DFT results

With HSE06 hybrid DFT, we obtain for an N atom (bonded to 1 H at 1.02 Å and 2 Si at 1.75 to 1.76 Å; 0.5 Å into the Si from the interface) in a stack of Si3N4/Si(001) interface (remark: one small model of the interface) an intrinsic-atomic-orbital (IAO) charge of N (ground state) of -1.00 e.